r²SCAN+rVV10 gives MoPNSe3 (Amm2) a density of 4.84 g/cm³, an energy above competing phases of 109 meV/atom and a cohesive energy of 4.14 eV/atom.

DFT (r2SCAN) predicts that V4MnFe3 (P-4m2) has a bulk modulus of 149 GPa.

the RPA on two polymorphs gives anatase titanium dioxide (I41/amd) a correction by the RPA to the energy above the start of 0.0 meV per atom and an energy above the start by the RPA of 0.0 meV per atom.

r²SCAN+rVV10 predicts that RbAgMoS4 (I-4) has a density of 3.80 g/cm³ and a cohesive energy of 3.94 eV/atom.

DFT (r2SCAN) predicts that Mg3VO4 (P2/c) has a largest atomic moment of 2.07 μB, a magnetisation of 0.00 T and a lead of parallel spins over the best other order of -422 meV per magnetic atom.

DFT (r2SCAN) predicts that AlPO4 (aluminum phosphate) (P32) has a shear modulus of 14 GPa and a Young's modulus of 36 GPa. In the lab, AlPO4 (berlinite, P3121) shows a shear modulus of 33 GPa (single crystal, 298 K, isotropic average).

DFT (r2SCAN) predicts that spinel zinc thiochromite (Fd-3m) has an energy of formation of -1.1 eV per atom.

DFT (r2SCAN) gives a (102) slab of Nb4V12BeB9 (P4/mcc) a work function of 4.2 eV.

DFT (r2SCAN) gives GdWC2 (Pnma) a volume of 13 Å³ per atom.

DFT (PBEsol) gives a (311) slab of PrCd3 (Fm-3m) a surface energy of 0.9 J/m².

r²SCAN+rVV10 gives LiY2ZrON3 (R3m) a density of 5.21 g/cm³, an energy above competing phases of 40 meV/atom and a cohesive energy of 6.38 eV/atom.

DFT (r2SCAN) gives a (001) slab of La8Fe4Ti4As3N12S (P4mm) a surface energy of 1.2 J/m².